1. Ta₂Sn (I4/mmm, No. 139): HSE density of states within about 0.2 eV of the Fermi energy 0.319 states/eV per atom, average vF 6.393 10⁵ m/s, arithmetic mean of the Voigt and Reuss shear moduli 96.59 GPa, Young's modulus (Voigt–Reuss–Hill average) 246.0 GPa, single-crystal elastic constant C11 272.1 GPa, single-crystal elastic constant C12 146.2 GPa
2. In₃P₂As (P-4m2, No. 115), P-4m2 ordering, 22% unlike pairs: HSE heat of formation -0.34 eV per atom
3. PbFI, sheet, uniaxially strained in-plane by +2%, normal to a shortest lattice vector: N12-SX ionization potential (IP) 7.00 eV
4. LaYAl₂ (P4/mmm, No. 123): PET-OMat-S (machine-learned potential) heat of formation -0.40 eV per atom
5. CrNi₂Al₃ (P4/mmm, No. 123), -2% isotropic strain within the (001) plane: r²SCAN (remark: not the ground state) density of states within about 0.4 eV of the Fermi energy 0.502 states/eV per atom, maximum local spin moment 2.770 μB, elastic strain energy 5.296 meV/atom, ⟨σ∥⟩ (tension positive) -3.610 GPa
6. La₂GeBr₂ (R-3m, No. 166): LDA (remark: doubtful) mh* (harmonic average over directions) 0.839 m₀
7. PtPd₂In (P4/mmm, No. 123): GGA-PBEsol heat of formation -0.42 eV per atom
8. Mn₄N (Pm-3m, No. 221), -1.5% isotropic strain within the (110) plane: HSE theoretical band gap 0.00 eV
9. PtAuO₂ (P2/m, No. 10), uniaxial [001] strain of -3%, laterally clamped: r²SCAN mean nearest-neighbour (NN) spacing 2.071 Å, shortest Au–neighbor distance in the first coordination shell 1.998 Å, longest Au–neighbour distance in the first coordination sphere 3.332 Å
10. InGa₅BP₇ (R3m, No. 160): PET-OMAD-S (machine-learned potential) (remark: without LO-TO splitting) highest-frequency Γ mode without LO–TO splitting 708 cm^-1
11. CrNiAl₂ (P4/mmm, No. 123): MS0 heat of formation -0.36 eV per atom
12. C₆Cl₆ (P2₁/c, No. 14): rVV10 theoretical band gap 3.07 eV